Calculated properties

compound & space group & theory & photon energy at which the direct absorption coefficient reaches 1 μm⁻¹ [eV] & computed offset of the absorption onset above the band gap [eV] & photon energy at which the direct absorption coefficient reaches 10 μm⁻¹ [eV] & linear absorption coefficient (direct transitions, 589 nm) [per μm] & ideal solar cell efficiency for a 0.5 μm thick absorber with direct absorption only [%] \\
\hline
RhSrLiF6 & P312, #149 & r2SCAN shifted to the HSE06 gap & 4.75 & 0.07 & 7.88 & 0.00 & 0.0 \\
InLa2Rb3S6 & C2/m, #12 & r2SCAN+rVV10 shifted to the HSE06 gap & 3.06 & 0.10 & 3.27 & 0.00 & 3.8 \\
C11H15N3O7 & P-1 & r2SCAN+rVV10 shifted to the HSE06 gap & 3.18 & 0.05 & 3.18 & 0.00 & 2.9 \\
C3H7N9O & P21/c, #14 & r2SCAN+rVV10 shifted to the HSE06 gap & 4.19 & 0.03 & 4.20 & 0.00 & 0.0 \\